- orthorhombic SnO2 (Ama2): optB88-vdW me* 0.54 mₑ; vs experiment: SnO2 (P42/mnm): electron mass = 0.3 m_e (density-of-states)
- Ag2ZnSiS4 (I-4), -4.5% biaxial strain in the (001) plane, other dimensions held: SevenNet-l3i5 (machine-learned potential) strain energy per atom 42.91 meV atom⁻¹, mean biaxial stress (tension positive) -8.031 GPa